{"formula": "LiBaYSe3", "sg": "Cmcm", "xc": "r2SCAN+rVV10", "magnetization M [μ_B/atom]": 0.0}
{"formula": "manganic fluoride", "sg": "No. 87", "xc": "r2SCAN+U", "magnetization M [μ_B/atom]": 1.0}
{"formula": "ScTiNi2Ga2", "sg": "No. 194", "xc": "DFT (r2SCAN)", "magnetization M [μ_B/atom]": 0.0}
{"formula": "WMnB", "sg": "No. 189", "xc": "DFT (PBE)", "magnetization M [μ_B/atom]": 0.0}
{"formula": "Rb7NaBaCu", "sg": "No. 164", "xc": "DFT (r2SCAN)", "magnetization M [μ_B/atom]": 0.0}
{"formula": "layered Li2MnO3", "xc": "DFT (PBE)", "magnetization M [μ_B/atom]": 0.0}
{"formula": "Ti4Nb9", "sg": "I4/m", "xc": "DFT (r2SCAN)", "magnetization M [μ_B/atom]": 0.0}
{"formula": "Li4Fe5(PO4)6", "sg": "No. 2", "xc": "DFT (r2SCAN)", "magnetization M [μ_B/atom]": 0.1}
{"formula": "LiHfPtIn", "sg": "F-43m", "xc": "DFT (r2SCAN)", "magnetization M [μ_B/atom]": 0.0}
{"formula": "Pr2CdZn2", "sg": "No. 71", "xc": "DFT (PBE)", "remark": "4f moments left out", "magnetization M [μ_B/atom]": 0.0}
{"formula": "NiAuF4", "sg": "No. 2", "xc": "r2SCAN+U", "magnetization M [μ_B/atom]": 0.2}
{"formula": "Li3V5O8", "sg": "No. 166", "xc": "DFT (r2SCAN)", "remark": "the magnetic order is undecided", "magnetization M [μ_B/atom]": 0.1}
{"formula": "Hf3Ta2Ir3", "sg": "Cmcm", "xc": "DFT (r2SCAN)", "magnetization M [μ_B/atom]": 0.0}
{"formula": "CsFePO4", "sg": "No. 62", "xc": "r2SCAN+rVV10", "magnetization M [μ_B/atom]": 0.0}
{"formula": "RbFeTi2O6", "sg": "No. 71", "xc": "DFT (r2SCAN)", "magnetization M [μ_B/atom]": 0.0}
{"formula": "Cs4CoS2I2", "sg": "No. 71", "xc": "r2SCAN+rVV10", "magnetization M [μ_B/atom]": 0.0}